DFT results

r2SCAN meta-GGA gives Y2MgPd5Zn2 in P4/mbm an intensity reflection coefficient at 450 nm of 48 %, an intensity reflection coefficient at 550 nm of 61 %, an intensity reflection coefficient at 633 nm of 66 % and an intensity reflection coefficient at 650 nm of 67 %.

r2SCAN meta-GGA gives Nb4SnC2Te in P-6m2 an intensity reflection coefficient at 450 nm of 49 %, an intensity reflection coefficient at 550 nm of 52 %, an intensity reflection coefficient at 633 nm of 60 % and an intensity reflection coefficient at 650 nm of 60 %.

r2SCAN meta-GGA predicts that MgFe5 in F-43m has an intensity reflection coefficient at 450 nm of 54 %, an intensity reflection coefficient at 550 nm of 56 %, an intensity reflection coefficient at 633 nm of 55 % and an intensity reflection coefficient at 650 nm of 54 %.

r2SCAN meta-GGA predicts that TiAu4 in Immm has an intensity reflection coefficient at 450 nm of 50 %, an intensity reflection coefficient at 550 nm of 53 %, an intensity reflection coefficient at 633 nm of 53 % and an intensity reflection coefficient at 650 nm of 53 %.

r2SCAN meta-GGA predicts that Sr2NiPd3Sb4 in P-4m2 has an intensity reflection coefficient at 450 nm of 33 %, an intensity reflection coefficient at 550 nm of 41 %, an intensity reflection coefficient at 633 nm of 54 % and an intensity reflection coefficient at 650 nm of 56 %.

r2SCAN meta-GGA predicts that Pt5Sn2 in P4/mmm has an intensity reflection coefficient at 450 nm of 62 %, an intensity reflection coefficient at 550 nm of 61 %, an intensity reflection coefficient at 633 nm of 64 % and an intensity reflection coefficient at 650 nm of 64 %.

r2SCAN meta-GGA gives Pd3Pt2Ga2 in C2/m an intensity reflection coefficient at 450 nm of 55 %, an intensity reflection coefficient at 550 nm of 60 %, an intensity reflection coefficient at 633 nm of 61 % and an intensity reflection coefficient at 650 nm of 61 %.

r²SCAN+rVV10 predicts that Y6As3TeSe2 in C2/m has an intensity reflection coefficient at 450 nm of 27 %, an intensity reflection coefficient at 550 nm of 21 %, an intensity reflection coefficient at 633 nm of 12 % and an intensity reflection coefficient at 650 nm of 10 %.